Calculated properties

sphalerite ZnTe, H_Te, charge +1, H relaxed off the site, like an interstitial beside a vacancy, no free-carrier scattering, 1e20 defects/cm³ | r²SCAN + T-matrix and Boltzmann transport (remark: this method missed its lab check on dopants that give free carriers; the defect's scattering is probably a little low) | mean phonon scattering rate at 0.5 THz due solely to defect-induced IFC changes 0.70 ns⁻¹ | mean phonon scattering rate at 1 THz due solely to defect-induced IFC changes 53 ns⁻¹ | mean phonon scattering rate at 1.5 THz due solely to defect-induced IFC changes 79 ns⁻¹ | mean phonon scattering rate at 2 THz due solely to defect-induced IFC changes 83 ns⁻¹
monoclinic ZrO2 [P21/c], As on O's site, threefold O site, charge +5, As relaxed off the site, like an interstitial beside a vacancy, no free-carrier scattering, 1e20 defects/cm³ | HSE06 (partly with r²SCAN force constants) + T-matrix and Boltzmann transport (remark: the same calculation in r2SCAN missed its lab check on dopants that give free carriers; the defect's scattering is probably a little low; the host's anharmonic force constants fit less well than usual) | mean phonon scattering rate at 1.5 THz due solely to defect-induced IFC changes 14 ns⁻¹ | mean phonon scattering rate at 2 THz due solely to defect-induced IFC changes 78 ns⁻¹ | mean phonon scattering rate at 3 THz due solely to defect-induced IFC changes 190 ns⁻¹ | mean phonon scattering rate at 4 THz due solely to defect-induced IFC changes 240 ns⁻¹ | mean phonon scattering rate at 6 THz due solely to defect-induced IFC changes 290 ns⁻¹ | mean phonon scattering rate at 8 THz due solely to defect-induced IFC changes 290 ns⁻¹
3C-SiC [F-43m], Mg on C's site, neutral, Mg relaxed off the site, like an interstitial beside a vacancy, 1e20 defects/cm³ | HSE06 (partly with r²SCAN force constants) + T-matrix and Boltzmann transport (remark: the same calculation in r2SCAN missed its lab check; from a small supercell, whose images affect the defect strongly) | mean phonon scattering rate at 2 THz due solely to defect-induced IFC changes 0.73 ns⁻¹ | mean phonon scattering rate at 3 THz due solely to defect-induced IFC changes 5.1 ns⁻¹ | mean phonon scattering rate at 4 THz due solely to defect-induced IFC changes 31 ns⁻¹ | mean phonon scattering rate at 6 THz due solely to defect-induced IFC changes 260 ns⁻¹ | mean phonon scattering rate at 8 THz due solely to defect-induced IFC changes 200 ns⁻¹ | mean phonon scattering rate at 12 THz due solely to defect-induced IFC changes 210 ns⁻¹
AlSb [F-43m], Fe on Al's site, charge -1, 4 unpaired electrons, no free-carrier scattering, 1e20 defects/cm³ | r²SCAN + T-matrix and Boltzmann transport (remark: this method missed its lab check on dopants that give free carriers; the defect's scattering is probably a little low; leaves out scattering by the defect's spin or reorientation) | mean phonon scattering rate at 0.5 THz due solely to defect-induced IFC changes 0.053 ns⁻¹ | mean phonon scattering rate at 1 THz due solely to defect-induced IFC changes 1.2 ns⁻¹ | mean phonon scattering rate at 1.5 THz due solely to defect-induced IFC changes 15 ns⁻¹ | mean phonon scattering rate at 2 THz due solely to defect-induced IFC changes 45 ns⁻¹ | mean phonon scattering rate at 3 THz due solely to defect-induced IFC changes 30 ns⁻¹